Ti5C4O (R-3m); r²SCAN; absorption cross section per unit volume of a small sphere in water from 400 to 700 nm 12 μm²/μm³; absorption cross section per unit volume of a small sphere in water from 700 to 1350 nm 9.9 μm²/μm³
AuPt (No. 65); r²SCAN; absorption cross section per unit volume of a small sphere in water from 400 to 700 nm 19 μm²/μm³; absorption cross section per unit volume of a small sphere in water from 700 to 1350 nm 3.3 μm²/μm³
Sc5Ag4Au (P4/mmm); r²SCAN; absorption cross section per unit volume of a small sphere in water from 400 to 700 nm 27 μm²/μm³; absorption cross section per unit volume of a small sphere in water from 700 to 1350 nm 10 μm²/μm³
Ni4Hf3Si2 (No. 189); r²SCAN; absorption cross section per unit volume of a small sphere in water from 400 to 700 nm 14 μm²/μm³; absorption cross section per unit volume of a small sphere in water from 700 to 1350 nm 4.8 μm²/μm³
Co2ZrHf (No. 225); r²SCAN; absorption cross section per unit volume of a small sphere in water from 400 to 700 nm 10 μm²/μm³; absorption cross section per unit volume of a small sphere in water from 700 to 1350 nm 7.6 μm²/μm³
Ba4MgZn3 (P4/mmm); r²SCAN; absorption cross section per unit volume of a small sphere in water from 400 to 700 nm 34 μm²/μm³; absorption cross section per unit volume of a small sphere in water from 700 to 1350 nm 9.3 μm²/μm³
GaCuTi2 (No. 123); r²SCAN; absorption cross section per unit volume of a small sphere in water from 400 to 700 nm 15 μm²/μm³; absorption cross section per unit volume of a small sphere in water from 700 to 1350 nm 5.5 μm²/μm³
Al2GaAu8 (No. 12); r²SCAN; absorption cross section per unit volume of a small sphere in water from 400 to 700 nm 14 μm²/μm³; absorption cross section per unit volume of a small sphere in water from 700 to 1350 nm 3.5 μm²/μm³